crystal; symmetry; theory; bulk modulus [GPa]; measured
Y2LaH6; Immm; r2SCAN meta-GGA; 77; -
Ga2TeSe2; Cc; r²SCAN+rVV10; 38; -
IrOsTi3; P4mm; r2SCAN meta-GGA; 216; -
Ni8Ba7KO24; P-6m2; r2SCAN meta-GGA; 89; -
Ag2GaIO6; R-3; r²SCAN+rVV10; 167; -
Pd2Ni; P-3m1; r2SCAN meta-GGA; 179; -
Fe2SiO4; C2/m; r2SCAN meta-GGA; 167; Fe2SiO4 (spinel, Fd-3m): bulk modulus 197 GPa (pressure derivative assumed 4, static compression XRD)
Li2V(PO4)F2; P21/c; r²SCAN+U; 57; -
Hg2SnGeAs4; I-4; r²SCAN+rVV10; 61; -
Fe2Nb; Fd-3m; r2SCAN meta-GGA; 178; -
CaFeCuAs2; P3m1; r2SCAN meta-GGA; 70; -
CoVSi; Pnma; r2SCAN meta-GGA; 194; -